α-quartz germania (P3_121, #152), +6.75% shear strain between [1-100] and [11-20] by QSGW → calculated energy band gap 7.78 eV; vs lab value: unstrained GeO2 (hexagonal, quartz type, P3121): band gap 6.6 eV
In3As2Sb (Pmn2_1, #31) by HSEsol → calculated energy band gap 0.00 eV